DFT results

[r2SCAN meta-GGA] Si_Ga at the Pd(001)/GaAs(001) interface, 1.56×10¹⁴/cm² (remark: a lone dopant may differ; an idealized interface; this method failed its lab check on Si and Ge): shift of the electron barrier (doped less clean) = -0.09 eV
[r2SCAN with HSE06 band edges] molybdenum/aluminum nitride (000-1) (remark: this method failed its lab check): electron barrier = 2.62 eV, hole barrier = 2.99 eV
[r2SCAN with HSE06 band edges] Hf2Ni/germanium(111) (remark: this method failed its lab check): electron barrier = 0.50 eV, hole barrier = 0.15 eV
[r2SCAN+rVV10] ferroelectric orthorhombic hafnium oxide (100) with a monoclinic Ta6S(10-1) overlayer: shortest distance across = 2.08 Å, interface dipole = -0.43 eV
[r2SCAN+rVV10] P4/mmm CoPt(001) on P4/nmm BaHfN2(001): shortest distance across = 3.16 Å, interface dipole = 2.99 eV
[r2SCAN meta-GGA] Be substituting for Ge or Si at the Si0.5Ge0.5/Si(001) heterointerface, 1.69×10¹⁴/cm² (remark: the alloy is an ordered stand-in): segregation energy (from the interior of Si) = -0.54 eV, segregation energy (from the interior of Si0.5Ge0.5) = 0.10 eV, partition energy (inside Si0.5Ge0.5 less inside Si) = -0.64 eV
[r2SCAN+rVV10 with HSE06 band edges] perovskite gadolinium orthogallate (110) deposited on γ-Bi2MoO6(120) (remark: 4f levels left out): valence offset (film less substrate) = -0.35 eV, conduction offset (film less substrate) = 2.42 eV
[r2SCAN+rVV10] Pnma BaBr2(100) on P63/mmc InSe(0001): work of separation = 0.17 J/m², shortest distance across = 3.47 Å, interface dipole = 0.02 eV
[r2SCAN+rVV10] P63/mmc PtSn(10-10) on P-3m1 BaMg2Bi2(0001) (remark: this method failed a lab check: work of separation): work of separation = 1.27 J/m²
[HSE06 hybrid DFT] tetragonal zinc tin arsenide (100) deposited on cubic germanium(100), lattice match 3 (remark: this method missed its lab check): valence offset (film less substrate) = -0.28 eV, conduction offset (film less substrate) = -0.33 eV
[r2SCAN+rVV10 with HSE06 band edges] Pnma YF3(010) on Imma BaPbO3(100): valence offset (film less substrate) = -2.90 eV, conduction offset (film less substrate) = 6.89 eV
[r2SCAN meta-GGA] solid solution of selenium in gold at a temperature of 850 K: free energy of segregation to grain boundaries = -0.461 eV, segregation energy at the deepest site = -0.642 eV, volume added per dissolved atom = 5.258 Å³
[HSE06 + SOC] AlxGa1−xAs (x = 0.5625)/InxAl1−xP (x = 0.375), coherently strained to (110)-oriented GaAs: electron barrier from the first layer into the second = -0.240 eV, hole barrier from the first layer into the second = 0.490 eV, computed first layer's gap = 1.943 eV, computed second layer's gap = 2.192 eV
[r2SCAN meta-GGA] Cl as an interstitial at the interface of Si on Si0.75Ge0.25(001), 1.66×10¹⁴ per cm² (remark: the alloy is an ordered stand-in): energy relative to the main interface site (as an interstitial, in the interior of Si0.75Ge0.25) = 0.05 eV, energy relative to the main interface site (as an interstitial, in the interface) = 0.00 eV, energy relative to the main interface site (as an interstitial, in the interior of Si) = 0.03 eV
[r2SCAN meta-GGA] pentavanadium trisilicide/silicon(110), with Te segregated at the interface: interface energy = 1.69 J/m²
[r2SCAN+rVV10] hexagonal titanium(0001) with a ferroelectric orthorhombic hafnium oxide (210) overlayer (remark: an idealized interface; this method failed its lab check): inverse interface capacitance with relaxed ions = -0.8 m²/F, added equivalent oxide thickness with relaxed ions = -0.3 Å